Relaxed structures from a DFT study of an extra F atom in amorphous MoN

They can include metastable forms, forms that only their symmetry keeps from distorting, and reference structures, such as a clean host or a free molecule. Many lattices were held, and may come from another functional. Learned potentials proposed many of the starting structures, and made any amorphous part.

A cell of the glass with one added F atom (1 F, 56 Mo and 56 N atoms), relaxed in r2SCAN:
113
Lattice="10.9723 0.0821 -0.1936 0.0798 10.902 0.2271 -0.1949 0.2266 11.0005" pbc="T T T"
N 4.087 0.072 -0.013
Mo 9.384 6.574 -0.015
Mo 1.003 3.488 0.123
N 8.89 8.467 0.105
N 2.035 5.298 0.293
Mo 8.935 0.952 0.443
Mo 5.835 9.797 0.399
Mo 8.226 3.756 0.532
N 1.201 7.654 0.481
Mo 5.765 2.808 0.623
N 0.581 10.118 0.797
N 4.397 8.45 1.125
Mo 3.096 6.822 1.189
N 7.597 10.514 1.247
Mo 1.068 0.909 1.522
N 4.106 3.668 1.465
N 6.723 6.822 1.633
Mo 0.58 6.09 1.67
Mo 5.445 5.158 2.025
Mo 8.002 8.569 1.966
N 10.072 1.087 2.122
N 1.1 3.048 2.074
N 9.622 6.97 2.058
Mo 1.444 8.883 2.108
Mo 3.723 10.27 2.104
N 5.873 1.764 2.35
N 8.801 3.837 2.381
N 2.839 1.064 2.471
Mo 2.642 4.534 2.493
Mo 8.078 5.705 2.654
Mo 5.594 8.128 2.749
N 4.002 6.289 3.041
Mo 6.526 10.741 3.002
N 10.88 9.207 3.163
Mo 6.96 3.194 3.375
Mo 9.561 2.428 3.628
N 0.932 5.538 3.649
N 2.713 9.009 3.739
N 8.079 9.586 3.709
Mo 1.665 2.142 3.841
Mo 10.646 7.257 3.844
Mo 4.395 1.442 3.86
N 6.448 5.13 3.878
Mo 9.708 10.664 3.88
N 3.29 3.377 4.061
Mo 2.401 6.958 4.179
N 8.99 6.145 4.48
N 1.246 0.429 4.81
N 5.894 8.164 4.795
Mo 8.142 7.917 4.892
N 5.887 10.953 4.859
Mo 5.044 6.229 5.001
Mo 4.293 9.61 5.037
N 5.779 2.508 5.054
N 0.098 2.75 5.077
N 8.346 3.455 5.108
Mo 1.651 4.331 5.2
Mo 0.988 9.247 5.2
Mo 7.784 1.519 5.346
N 10.123 8.304 5.542
Mo 7.554 5.394 5.709
N 3.183 5.697 5.671
Mo 10.667 0.922 5.816
Mo 4.207 3.523 5.947
N 8.958 10.853 5.906
Mo 2.661 0.852 6.327
N 0.19 5.277 6.312
Mo 5.19 0.912 6.353
Mo 9.934 3.794 6.354
N 5.709 4.732 6.359
N 2.729 9.478 6.399
N 2.299 2.894 6.667
Mo 2.821 7.482 6.784
Mo 6.058 8.203 6.788
Mo 0.327 7.112 7.118
N 5.253 9.96 7.246
Mo 9.723 9.416 7.268
N 8.654 4.975 7.368
F 7.783 2.135 7.577
N 7.808 8.623 7.707
Mo 1.345 4.359 7.907
Mo 5.535 5.952 7.871
N 4.445 7.633 7.95
N 10.751 3.088 8.048
N 10.701 11.085 7.958
Mo 1.51 9.87 8.08
Mo 7.96 6.63 8.224
N 1.88 6.274 8.307
Mo 3.579 2.531 8.367
N 2.478 0.818 8.476
Mo 6.17 1.841 8.787
N 0.205 8.375 8.767
Mo 4.329 10.682 8.915
Mo 9.784 4.665 9.042
Mo 10.408 1.528 9.383
N 2.831 9.26 9.491
Mo 7.824 9.475 9.514
N 5.073 3.197 9.635
N 2.308 3.629 9.602
N 6.283 10.933 9.64
N 4.764 5.985 9.731
Mo 0.618 6.539 9.909
N 8.084 5.421 9.992
Mo 4.25 8.007 9.952
N 9.175 10.999 10.03
Mo 10.44 9.278 10.222
N 6.225 8.303 10.274
N 9.824 3.28 10.587
Mo 3.76 4.547 10.565
Mo 2.058 10.899 10.614
N 1.123 1.768 10.667
N 7.31 2.264 10.724
Mo 6.446 6.245 10.775

A cell of the glass with one added F atom (1 F, 56 Mo and 56 N atoms), relaxed in r2SCAN:
113
Lattice="10.7448 -0.1602 0.0032 -0.1584 11.0033 0.1257 0.0035 0.1262 10.7966" pbc="T T T"
Mo 8.892 3.709 0.06
N 2.005 3.969 0.088
Mo 5.992 5.722 0.522
Mo 0.012 8.613 0.524
N 1.998 0.106 0.585
N 2.001 8.296 0.735
N 7.758 2.07 0.862
N 10.247 2.534 0.946
Mo 8.563 9.976 0.941
N 5.801 3.802 1.019
N 8.006 5.397 0.977
N 4.708 0.243 1.223
Mo 0.227 0.849 1.242
Mo 3.776 3.73 1.186
N 4.084 5.915 1.218
Mo 5.916 9.581 1.499
Mo 5.829 1.853 1.607
N 6.125 7.562 1.804
Mo 3.183 9.73 1.77
Mo 0.979 3.699 1.88
N 9.176 8.335 1.922
N 0.949 5.706 1.986
Mo 2.59 6.855 2.124
Mo 2.783 1.29 2.248
N 9.149 0.113 2.377
Mo 8.953 2.352 2.54
Mo 10.242 6.772 2.675
N 4.277 2.559 2.941
Mo 7.843 4.984 2.9
N 1.033 0.201 3.009
Mo 5.22 6.283 3.174
N 6.962 1.767 3.319
Mo 7.609 7.784 3.252
N 2.897 8.475 3.262
Mo 10.21 9.578 3.415
Mo 7.187 10.734 3.577
N 3.451 10.894 3.679
Mo 3.251 3.991 3.916
N 6.148 4.623 3.949
Mo 0.574 1.971 3.964
N 1.338 3.859 3.97
N 3.165 5.989 3.962
Mo 5.211 1.009 4.21
Mo 10.192 4.301 4.323
Mo 4.557 9.236 4.341
N 9.403 2.254 4.539
N 0.074 6.385 4.533
N 5.981 7.707 4.555
N 8.407 9.191 4.564
Mo 1.682 7.64 4.725
Mo 2.006 0.061 4.872
Mo 7.438 3.144 4.863
N 8.456 4.921 4.908
N 0.651 9.434 5.201
Mo 6.952 6.027 5.35
Mo 9.91 7.832 5.399
N 6.153 10.525 5.351
N 5.736 2.377 5.647
N 3.525 0.94 5.861
N 3.356 3.667 5.917
Mo 3.413 5.73 5.934
N 3.545 8.089 5.876
N 1.002 1.693 5.952
Mo 9.64 1.202 6.351
N 10.521 4.284 6.503
N 5.272 5.817 6.475
Mo 7.72 9.68 6.588
N 8.127 2.593 6.735
Mo 4.232 10.243 6.657
Mo 6.754 0.975 6.828
N 0.833 7.381 6.765
Mo 5.588 7.89 6.781
Mo 1.581 3.601 6.88
Mo 4.458 2.323 7.122
F 7.731 5.308 7.316
N 9.367 8.649 7.255
Mo 0.656 9.328 7.51
Mo 2.237 0.765 7.55
N 8.44 0.262 7.702
N 5.943 9.881 7.734
N 0.158 0.325 7.779
Mo 2.707 7.692 7.815
Mo 0.613 5.743 7.882
Mo 8.026 7.266 7.881
N 2.784 9.719 7.93
Mo 9.322 3.501 8.058
N 4.58 3.9 8.337
Mo 5.299 5.765 8.503
N 1.797 2.629 8.58
N 5.997 1.562 8.67
N 4.671 7.721 8.675
Mo 10.703 1.636 9.084
Mo 2.811 4.633 9.071
Mo 9.283 9.999 9.066
N 3.41 0.653 9.271
N 7.675 3.514 9.252
Mo 6.493 8.719 9.32
N 9.952 5.129 9.374
N 1.996 6.514 9.402
N 0.378 9.1 9.444
N 6.852 6.568 9.537
Mo 7.853 1.507 9.767
Mo 5.766 3.304 9.846
N 8.452 8.348 9.761
Mo 2.337 9.861 9.929
Mo 5.185 0.304 10.088
N 9.629 0.497 10.371
Mo 3.589 7.343 10.351
Mo 2.473 2.065 10.502
Mo 9.009 6.572 10.49
N 6.869 10.402 10.524
Mo 0.606 6.002 10.833
N 4.261 9.301 10.847

A cell of the glass with one added F atom (1 F, 56 Mo and 56 N atoms), relaxed in r2SCAN:
113
Lattice="10.7086 -0.1 0.0716 -0.1026 10.9408 0.0457 0.0728 0.0452 10.838" pbc="T T T"
Mo 5.02 2.826 0.07
Mo 5.544 8.123 0.093
Mo -0.009 10.506 0.189
N 1.725 2.512 0.465
Mo 2.94 4.13 0.515
Mo 10.418 4.875 0.578
N 1.999 10.723 0.721
Mo 1.9 6.899 0.807
Mo 7.89 2.855 0.977
N 3.621 8.167 1.027
N 6.361 1.351 1.098
Mo 10.483 2.108 1.058
Mo 7.896 10.861 1.136
N 8.458 4.811 1.523
N 6.182 6.544 1.521
N 6.139 9.589 1.605
Mo 7.623 8.13 1.711
N 3.949 2.796 1.848
N 3.18 5.704 1.92
Mo 2.455 1.313 2.018
N 0.377 3.967 2.038
N 0.386 6.438 2.051
Mo 10.286 8.142 2.068
N 8.811 1.484 2.236
Mo 2.673 9.362 2.418
N 4.008 0.076 2.738
N 6.636 3.387 2.725
Mo 4.602 6.935 2.745
N 0.65 9.704 2.692
N 8.691 9.686 2.69
Mo 6.922 5.265 2.974
N 8.671 6.972 3.006
Mo 10.272 0.232 3.094
Mo 5.392 1.79 3.056
Mo 9.698 5.14 3.187
Mo 3.844 4.242 3.33
Mo 2.072 6.654 3.578
N 1.382 1.047 3.704
Mo 0.9 3.071 3.693
Mo 5.278 9.708 3.679
Mo 7.836 2.135 3.926
N 6.646 0.405 3.987
N 9.538 3.336 4.118
N 2.059 4.637 4.304
N 6.552 8.259 4.391
N 3.953 6.558 4.615
Mo 0.982 9.098 4.606
Mo 3.114 0.357 4.657
Mo 7.977 9.874 4.663
N 4.989 3.115 4.807
N 9.189 0.686 4.883
N 7.093 5.332 4.992
N 9.716 5.843 5.082
Mo 8.182 7.302 5.1
Mo 3.481 8.423 5.09
N 9.666 8.72 5.145
Mo 5.162 5.169 5.416
Mo 3.078 3.238 5.541
Mo 0.334 0.897 5.628
Mo 8.516 4.049 5.649
Mo 5.869 1.196 5.7
Mo 0.729 5.443 5.662
N 1.426 7.353 5.666
N 1.135 2.655 5.783
N 7.366 2.41 5.954
N 1.531 10.395 6.078
Mo 5.95 8.92 6.283
N 3.903 1.24 6.394
Mo 8.439 0.557 6.893
N 3.967 9.185 6.938
N 3.889 4.482 7.007
N 5.481 6.834 7.01
N 8.391 6.895 7.048
Mo 9.005 8.975 7.09
N 6.254 10.724 7.248
Mo 1.981 8.604 7.292
Mo 0.347 3.477 7.45
N 10.228 1.411 7.553
N 9.017 3.798 7.63
N 0.425 5.584 7.69
F 6.038 3.21 7.947
Mo 4.393 0.06 8.04
N -0.001 8.726 8.019
Mo 0.432 10.743 8.085
Mo 3.922 2.614 8.176
Mo 5.439 5.235 8.267
Mo 9.092 5.65 8.331
N 2.594 6.845 8.298
N 1.934 2.621 8.419
Mo 2.284 4.859 8.371
Mo 7.036 7.493 8.388
Mo 4.3 7.799 8.451
N 7.751 1.324 8.665
N 2.314 10.486 8.681
Mo 7.135 10.239 9.133
Mo 7.8 3.252 9.24
Mo 0.753 7.094 9.228
Mo 9.617 1.323 9.529
N 4.093 4.196 9.599
N 4.51 1.294 9.727
N 5.642 6.575 9.679
N 4.388 9.43 9.695
Mo 2.43 1.287 9.868
N 9.421 6.315 10.198
N 9.577 3.309 10.326
N 1.498 5.243 10.288
N 8.818 10.434 10.252
Mo 8.978 8.358 10.443
Mo 2.466 9.157 10.365
N 6.604 4.071 10.69
Mo 7.396 5.992 10.717
Mo 5.523 10.773 10.789
N 0.389 8.429 10.863

A cell of the glass after its guest was taken out (56 Mo and 56 N atoms), relaxed in r2SCAN:
112
Lattice="10.7086 -0.1 0.0716 -0.1026 10.9408 0.0457 0.0728 0.0452 10.838" pbc="T T T"
Mo 5.519 8.11 0.09
Mo -0.024 10.517 0.13
N 1.708 2.493 0.458
Mo 2.929 4.11 0.538
Mo 10.401 4.848 0.562
N 1.981 10.707 0.716
Mo 1.924 6.878 0.802
Mo 7.816 2.845 0.909
Mo 10.455 2.107 1.021
N 3.601 8.171 1.037
Mo 7.993 -0.049 1.082
N 6.339 1.351 1.073
N 8.448 4.804 1.551
N 6.197 6.583 1.565
N 6.131 9.597 1.577
Mo 7.632 8.156 1.722
N 3.949 2.751 1.816
N 3.209 5.703 1.931
Mo 2.437 1.295 2.018
N 0.369 3.957 2.02
N 0.406 6.432 2.032
Mo 10.318 8.161 2.057
N 8.805 1.527 2.223
Mo 2.661 9.375 2.421
N 4.002 0.079 2.745
N 6.61 3.359 2.712
N 0.648 9.713 2.726
N 8.69 9.722 2.685
Mo 4.61 6.916 2.807
Mo 6.898 5.228 2.966
N 8.738 7.028 2.993
Mo 10.261 0.246 3.087
Mo 5.378 1.778 3.076
Mo 9.707 5.173 3.18
Mo 3.842 4.195 3.33
Mo 2.087 6.665 3.594
N 1.367 1.066 3.707
Mo 0.892 3.092 3.689
Mo 5.276 9.707 3.68
N 6.642 0.402 4.024
Mo 7.821 2.145 3.95
N 9.519 3.364 4.113
N 2.064 4.643 4.303
N 6.555 8.24 4.373
Mo 0.974 9.113 4.626
Mo 3.096 0.365 4.664
N 3.949 6.567 4.673
Mo 7.968 9.874 4.673
N 4.988 3.124 4.817
N 9.189 0.697 4.856
N 7.105 5.334 4.963
N 9.73 5.851 5.084
Mo 8.201 7.302 5.103
Mo 3.467 8.444 5.093
N 9.667 8.727 5.143
Mo 5.181 5.167 5.436
Mo 3.066 3.255 5.549
Mo 0.328 0.905 5.63
Mo 5.804 1.236 5.742
Mo 8.508 4.066 5.667
Mo 0.742 5.453 5.665
N 1.443 7.367 5.654
N 1.115 2.677 5.774
N 7.363 2.408 5.974
N 1.522 10.403 6.099
Mo 5.962 8.848 6.277
N 3.878 1.252 6.398
Mo 8.461 0.633 6.869
N 3.988 4.426 7.019
N 3.994 9.123 6.955
N 5.519 6.721 7.063
N 8.415 6.867 7.058
Mo 8.994 8.958 7.094
N 6.27 10.678 7.154
Mo 1.998 8.614 7.363
Mo 0.376 3.487 7.452
N 10.258 1.421 7.563
N 9.04 3.807 7.629
N 0.462 5.584 7.689
Mo 4.467 0.038 8.043
N -0.01 8.714 8.016
Mo 0.423 10.732 8.112
Mo 4.045 2.585 8.162
Mo 5.48 5.057 8.339
N 2.663 6.826 8.303
N 1.985 2.658 8.427
Mo 2.329 4.823 8.373
Mo 9.127 5.65 8.365
Mo 7.055 7.438 8.408
Mo 4.376 7.783 8.5
N 7.651 1.415 8.588
N 2.333 10.452 8.653
Mo 7.134 10.267 9.025
Mo 7.648 3.358 9.156
Mo 0.779 7.075 9.216
Mo 9.532 1.338 9.489
N 4.051 4.194 9.599
N 5.661 6.536 9.703
N 4.389 9.447 9.712
N 4.428 1.23 9.758
Mo 2.376 1.299 9.85
N 9.423 6.326 10.231
N 8.785 10.45 10.238
N 9.51 3.284 10.316
N 1.484 5.242 10.285
Mo 2.464 9.151 10.343
Mo 9.008 8.393 10.447
N 6.579 4.154 10.735
Mo 5.091 2.896 10.835
Mo 7.399 6.045 10.757
N 0.394 8.433 10.844
Mo 5.533 10.791 10.777
